DFT results

SrIrO4 [C2/c] by DFT (r2SCAN) → net magnetic moment 0.00 μB/atom
magnesium iron chromium oxide (MgFe$_{3}$Cr$_{8}$O$_{16}$) [#115] by r2SCAN+U → rms displacement at 298 K (Mg, c) 0.068 Å, rms displacement at 298 K (Mg, perpendicular to c) 0.070 Å, rms displacement at 298 K (Fe, c) 0.066 Å, rms displacement at 298 K (Fe, perpendicular to c) 0.085 Å, rms displacement at 298 K (Cr, c) 0.058 Å, rms displacement at 298 K (Cr, perpendicular to c) 0.058 Å